1. Bi1 Ge1 Sc1 Te4, neutral Ge-on-Te antisite (Ge$_{Te}$) (next to 3 Bi and 3 Ge) in a sheet, 28-atom simulation cell: r2SCAN thickness d from the bottommost to the topmost atom 10.67 Å, average nearest-neighbor outward relaxation at the defect site -0.235 Å, largest atomic shift in the host crystal 0.343 Å
2. Mo1 S3 Te1 W1, Ta substitutional on W (Ta$_{W}$) in a sheet, 16.7% Ta-doped: r2SCAN thickness d from the bottommost to the topmost atom 3.489 Å, average distance from the dopant site to its 4 nearest neighbors 2.437 Å, relative change in area per atom 1.385 %